r2SCAN meta-GGA run on hexagonal Mg₄Pt₂AlSi in P6̄m2 finished: ε_1 at 633 nm = 6.7, absorptive part ε_2 of the complex permittivity for 633 nm light = 17